Q: What does LAK on r²SCAN geometries give for an O atom (bonded to 1 Ga and 3 Zn; to 1 Ga and 2 Zn without the defect; 3.81 Å from the defect) at an O vacancy (charge 0; the missing O was bonded to 1 In, 1 Ga and 2 Zn; nearest metals Ga at 1.7 Å, Zn at 1.8 Å, Zn at 2.3 Å, In at 2.4 Å and Zn at 3.2 Å) in amorphous InGaZnO₄ (remark: such values missed their lab check; a learned potential made the glass)?
A: The C_Q (e²qQ/h) of ¹⁷O is -2.54 MHz.

Task: estimate the r²SCAN+rVV10 result for the reaction Si-O + CH3OH → Si-OCH3 + H-O of one molecule with one Si-O bond in a-SiO₂ (at one 1.62 Å bond picked for a low product, with the attacked Si bonded to 4 O, and the leaving O to 2 Si at an angle of 143° to the bond, in the product) (remark: a learned potential made the glass).
Answer: interatomic distance from the attacked Si center to the leaving-group O 3.57 Å, r(Si_attacked–O_molecule) 1.62 Å, r(O_mol···H_transferred) 2.20 Å and interatomic distance between the departing O and the migrating H 0.97 Å

Task: estimate the r²SCAN+rVV10 result for an isolated TiO₂(112) slab of 6 cation layers cleaved from bulk anatase (I41/amd) (with 4 adsorbed H₂O per face in a 29 Å² surface unit cell) (remark: not checked against measurements).
Answer: d_1,2 (cation layers numbered from the surface, mean of both surfaces) 2.315 Å, d_2,3 (cation layers numbered from the surface, mean of both surfaces) 2.335 Å and d_3,4 (cation layers numbered from the surface, mean of both surfaces) 2.325 Å

Task: estimate the DFT (PBEsol) result for a 2-atom Ru cluster on Ru(0001) (lowest form found, unreacted with the surface) (remark: the same calculation in r2SCAN+rVV10 missed its lab check).
Answer: cluster binding energy per atom vs. separated adatoms on the surface (positive = bound) 0.17 eV, energy required to detach a single atom from the cluster onto the bare surface as an isolated adatom 0.34 eV, energy per atom relative to the bulk metal 1.36 eV and per-atom atomization energy of the supported cluster, to free atoms and the bare surface 6.41 eV

Q: What does HSE06 hybrid DFT give for a C dopant on a Si site (CSi) in β-Si₃N₄ (charge -3, spin 1/2, about C1 symmetry, nucleus: Si with 4 N at 1.73 to 1.77 Å, 3.03 Å from the atom with the most spin) (remark: this charge is never the stable one)?
A: The spin density integrated over the atom's Voronoi cell is 0.023 electrons, the net s-electron spin within the atom's projector augmented-wave sphere is 0.002 electrons, the PAW-sphere p spin population of the atom is 0.006 electrons and the d-projected spin magnetization within the atom's PAW sphere is 0.006 electrons.

Q: What does DLPNO-CCSD(T)/CBS//B3LYP-D4 plus ωB97M-V/SMD solvation give for the aqueous cleavage of the P-O bond of [P(O)(OH)2-OP(O)2(OH)]⁻ by water (adduct-free direct route in pure H₂O, 3 explicit waters in addition to the reactants) (remark: this method missed its lab check; the change with temperature is unreliable)?
A: The log10 of the per-bond transition state theory rate in s⁻¹ at 80 °C in pure H2O is -5.3 and the log10 of the per-bond transition state theory rate in s⁻¹ at 160 °C in pure H2O is -3.0.

Task: estimate the HSE06 on r²SCAN geometries result for a Zn atom (neighbours O at 1.88, 1.91, 2.04 and 2.12 Å; nearest metal Zn at 2.80 Å; 2.62 Å from the defect) at an O vacancy (charge +1; the missing O was bonded to 1 Ga and 2 Zn; nearest metals Ga at 1.6 Å, Zn at 1.7 Å, Zn at 2.6 Å, Ga at 3.0 Å and Zn at 3.7 Å) in a-InGaZnO (In:Ga:Zn = 1:3:6) (remark: a learned potential made the glass; this form is never the stable one in HSE06).
Answer: s-channel spin population in the atom's projector augmented-wave sphere -0.001 electrons, atomic p spin population (PAW sphere) -0.001 electrons and local d spin magnetization in the PAW sphere 0.001 electrons

Q: What does r2SCAN meta-GGA give for an In atom (bonded to 5 O; 3.66 Å from the defect) at an O vacancy (charge 0; the missing O was bonded to 4 In; nearest metals In at 1.8 Å, In at 2.0 Å, In at 2.8 Å, In at 2.8 Å and In at 3.7 Å) in amorphous In-Zn-O with In:Zn = 5:1 (remark: not checked against measurements; a learned potential made the glass; the structure isn't a minimum in HSE06; it may ionize in a larger cell; includes a lasting rearrangement of the glass; with the core hole its sign may differ)?
A: The ΔE_B(In 1s, initial state) with respect to the pristine-film In average is 0.04 eV and the initial-state indium 1s core-electron binding energy minus that of the same atom without the defect is -0.34 eV.

Q: What does rev-vdW-DF2//r²SCAN+rVV10 give for the removal of one surface atom as RuF5(g) on F adsorbed on clean RuAl(110), coverage 8.0 nm⁻² (1.00 nm² surface cell) (remark: not checked against measurements; a rebuilt layer, which a real surface needn't reach; an upper bound; its electronic state is in doubt; r2SCAN+rVV10's magnetism here may be an artefact)?
A: The lowest-energy removal cost among the sites examined, any ligands taken off the surface is 14.16 eV.

Q: What does LAK on r²SCAN geometries give for InGaZnO₄ (space group R3m) doped with 3.1×10²¹ cm⁻³ Nb on 25% of the In sites (crystal with Ga and Zn in separate layers, periodic array of neutral dopants, at the undoped r2SCAN lattice, site symmetry 3m, no spin-orbit coupling) (remark: not checked against measurements; another form is close in energy, and other methods may prefer it; its carriers are neither clearly free nor bound)?
A: The total magnetization per dopant atom is 1.6 Bohr magnetons, the site-projected magnetic moment of Nb is 1.21 Bohr magnetons and the mag. moment on the atoms bonded to Nb is -0.01 Bohr magnetons.

Q: What does ωB97M-V//ωB97X-D3(BJ) give for gaseous MoMe3⁺ (cation of: trimethylmolybdenum)?
A: The ground-state multiplicity is 3.

Q: What does r²SCAN+rVV10 give for Ru(acac)3 adsorbed on W(110), with half a layer of O in threefold hollows (2×1) (coverage 0.59 per nm², intact) (remark: partly dissociated, with a bond stretched by over 18%)?
A: The shortest bond from adsorbate O to surface W is 2.14 Å, the shortest bond from adsorbate Ru to surface O is 2.13 Å, the largest change in Ru-O bond length on adsorption is 1.987 Å, the largest change in C-O bond length on adsorption is 0.041 Å and the maximum adsorption-induced C–C bond length change is -0.014 Å.

Q: What does LAK give for Al on W's site in a stack of orthorhombic Hf0.5Zr0.5O2 between W(001) electrodes (outermost electrode layer at interface 1, site coordinated by 2 Hf + 8 W, 7.5×10¹³ cm⁻²) (remark: one site in one model; another form of the defect shifts it differently; only its sign was checked against measurements)?
A: The ΔΦ_B,n (> 0 when the effective work function increases) is -0.11 eV.

Task: estimate the ωB97M-V//ωB97X-D3(BJ) result for the reaction Nb(O)H₃⁺(g, rearranged) → Nb(O)H₂(g) + H⁺(g) (remark: not checked against measurements).
Answer: dissociation energy at 0 K 8.03 eV

Task: estimate the rev-vdW-DF2 result for an ordered monolayer of the thiol C7H8S (R-SH → RS* + ½ H2, R = benzyl) on clean gold (111) surface (remark: this kind of calculation missed its lab check; without the metal adatoms that real thiolates bind; without the herringbone reconstruction).
Answer: SAM packing density with the lowest energy per adsorbate (3.43 vs 3.92 vs 4.58) 4.58 molecules/nm²

Q: What does r²SCAN+rVV10 with HSE06 band edges give for the Ru interstitial (Ruᵢ) in α-GeSe (using elemental reference phases for the atomic chemical potentials) (remark: a lower state may be missing; not checked against measurements)?
A: The formation energy (E_F = E_g/2) is 1.30 eV and the defect charge state q (E_F at midgap) is 0.00 e.

Q: What does HISS give for the O-site F dopant in amorphous InGaZnO (In/Ga/Zn = 1/1/4) (oxygen position formerly bound to zinc at 1.87, 1.92 and 1.93 Å and indium at 2.24 Å, Fermi level at the bottom of the conduction band, relative to half a molecule each of F₂ and O₂) (remark: a learned potential made the glass; not checked against measurements; one site in one model)?
A: The E_f (q = +1) is -0.25 eV and the E_f (q = -1) is 0.31 eV.

Q: What does PBEsol ΔSCF on r²SCAN geometries give for an O atom (bonded to 3 Hf at 2.01 to 2.36 Å; 2.8 Å from the defect's centre; 4.3 Å into the amorphous HfO2 from the electrode's outer plane) at C on O's site (2.1 Å into the amorphous HfO2 from the electrode's outer plane) in a stack of amorphous HfO2 and amorphous SiO2 between TiN(001) electrodes with 1.7 more O per nm² (remark: atoms' shifts narrowly missed their lab check; one small model of the interface; includes a wider rearrangement of the stack; the oxide's binding energies are probably too high)?
A: The O 1s binding energy relative to the Fermi level, calibrated to one measured line is 531.06 eV.

Task: estimate the DD-r²SCAN result for Sr on Hf's site next to interstitial H in monoclinic HfO2 (space group P21/c) (net spin 1 μB at charge 0 and 0 μB at charge -1) (remark: one charge is never the lowest (negative U)).
Answer: E(0/1-) - E_VBM 1.39 eV and E_CBM - E(0/1-) 5.19 eV

Task: estimate the CCSD(T)//ωB97X-D3(BJ) result for gaseous GeHF2Cl (name: chlorodifluorogermane) (remark: not checked against measurements).
Answer: adiabatic ionization potential 12.06 eV, EA_ad 0.85 eV and anion vertical detachment energy 3.12 eV

Q: What does harmonic transition-state theory on optB88-vdW//rev-vdW-DF2 give for *CH₃N → *CH₃ + *N on CoSi₂(111) (Si-terminated) (remark: the same calculation in rev-vdW-DF2 missed its lab check on barriers; the surface itself rearranges; a lower minimum than the products' lies just after the saddle)?
A: The 300 °C reverse rate constant per site at unit coverages, log10(k/s⁻¹) is -4.5.

Task: estimate the HSE06 ΔSCF on r²SCAN geometries result for Sc on Hf's site in HfZrO4 (space group Pc) (polar orthorhombic phase, Hf and Zr in alternate (001) planes, charge -1, atom: Zr with 7 O at 2.01 to 2.28 Å, 3.7 Å from the defect) (remark: such values missed their lab check, which had only other elements).
Answer: Zr 3d binding energy shift with respect to the pristine bulk -0.23 eV

Q: What does r²SCAN+SOC + Boltzmann transport with a constant mean free path give for SrAu₃In₃ (space group Pmmn, No. 59) (r2SCAN-optimized geometry with lattice parameters a < b < c) (remark: not checked against measurements)?
A: The transverse orbital magnetoresistance Δρ/ρ at Bλ = 100 T nm (averaged over three axes) is 3.8 %, the transverse orbital magnetoresistance Δρ/ρ at Bλ = 1000 T nm (averaged over three axes) is 78 %, the longitudinal Lorentz-force magnetoresistance Δρ/ρ_0 (three-axis mean, B × mean free path = 100 T nm) is 2.0 % and the longitudinal Lorentz-force magnetoresistance Δρ/ρ_0 (three-axis mean, B × mean free path = 1000 T nm) is 22 %.

Q: What does r2SCAN meta-GGA give for a freestanding 3.1 nm (111) film of Cu (space group Fm-3m, No. 225) (slab of 15 atomic layers, ordered H adlayer (9 atoms/nm²) on the top surface) (remark: not checked against measurements)?
A: The [E(slab + n H) − E(slab) − (n/2) E(H₂)]/n without ZPE is -0.29 eV.

Task: estimate the ωB97M-V//PBE0-D3(BJ) result for gaseous Ru(iPr-fmd)2 (iPr-fmd: N,N'-diisopropylformamidinato).
Answer: E_BS − E_T (broken-symmetry singlet vs triplet) 31.6 kJ/mol

Q: What does B2GP-PLYP-D3(BJ)//ωB97X-D3(BJ) give for Cl⁻ production by DEA to gas-phase SbCl₃(PH₃) with SbCl₂(PH₃) as the neutral fragment (remark: not checked against measurements)?
A: The minimum energy thermochemically required for the reaction at 0 K is -0.16 eV.

Task: estimate the HSE06-D3(BJ) on r²SCAN+rVV10 geometries result for He/1H-MoS₂ (one He atom, free-standing monolayer, one top-side V_S) (remark: r2SCAN+rVV10 missed its lab check on the few such cases measured; partly strain, at r2SCAN+rVV10's lattice constant).
Answer: ΔE (free gas → permeation TS) 5.13 eV and barrier to pass through the sheet from its physisorption well on the upper side 5.17 eV

Q: What does RPBE//rev-vdW-DF2 give for the elementary step CFCO* + * → CF* + CO* on Rh(211)?
A: The E_TS − E_IS, with the adsorbed reactant as initial state is 0.65 eV.

Task: estimate the scalar-relativistic r²SCAN result for a free pair of neutral nitrogen and yttrium atoms (lowest state found, referenced to the free atoms) (remark: not checked against measurements).
Answer: energy relative to the separated atoms at R = 0.45 Å 792.7 eV, energy relative to the separated atoms at R = 0.5 Å 589.5 eV, energy relative to the separated atoms at R = 0.6 Å 343.2 eV, energy relative to the separated atoms at R = 0.7 Å 202.9 eV, energy relative to the separated atoms at R = 0.8 Å 118.4 eV and energy relative to the separated atoms at R = 0.9 Å 67.76 eV

Task: estimate the r²SCAN+rVV10 result for PbTiO₃ with the perovskite structure (fully relaxed, P4mm, pseudocubic setting, a ≤ b ≤ c) (remark: functionals give different forms of the perovskite cell).
Answer: length of lattice vector a 3.875 Å, lattice parameter b 3.875 Å, unit-cell edge length c 4.217 Å and V/f.u. 63.33 Å³

Task: estimate the r2SCAN meta-GGA result for an In atom (bonded to 4 O and 1 H; to 5 O without the defect; 1.98 Å from the defect) at an O vacancy holding one H (charge -1; as H on metal; the missing O was bonded to 3 In; nearest metals In at 2.1 Å, In at 2.2 Å, In at 2.3 Å, In at 2.6 Å and In at 3.6 Å) in a-InGaZnO (In:Ga:Zn = 10:1:1) (remark: such values missed their lab check, which had only other elements; a learned potential made the glass; it may ionize in a larger cell; metals trap two of the electrons, and in HSE06 such forms are almost never as stable as charge +1).
Answer: C_Q(¹¹⁵In) 241 MHz and η_Q 0.73

Q: What does LAK on r²SCAN geometries give for an O atom (bonded to 1 In and 3 Zn; 2.95 Å from the defect) at interstitial H (charge +1; as a hydroxyl; nearest metals Zn at 2.3 Å, Zn at 2.6 Å, Zn at 2.7 Å, In at 2.8 Å and In at 2.8 Å) in a-InGaZnO (In:Ga:Zn = 4:2:3) (remark: such values missed their lab check; a learned potential made the glass)?
A: The C_Q (e²qQ/h) of ¹⁷O is -2.95 MHz.